DFT results

amorphous WO3 with 4.1 OH per nm² (a model of tungsten's native oxide) versus methylated amorphous SiO2 (a model of SiOCH), with 2.8 Si-CH3 and 1.4 OH per nm², initial uptake of bis(ethylcyclopentadienyl)ruthenium after the inhibitor trimethoxy(propyl)silane (100 Pa; a layer with a one-molecule gap in each cell wherever it stays), precursor at 10 Pa | transition-state theory on rev-vdW-DF2//r2SCAN+rVV10 (no better than guessing on published processes) (remark: this method missed its lab check on sticking probabilities; first steps on ideal surfaces, not a film's selectivity; one patch of a glass that a learned potential made; the slab may have a lower form; this approach missed its lab check on selectivity; uptake on SiOCH may be too high; uptake on oxidised W is rough) | log10 of the uptake rate ratio, surface-oxidized W versus SiOCH, 250 °C: 8.6 | log10 of the uptake rate ratio, surface-oxidized W versus SiOCH, 350 °C: 6.9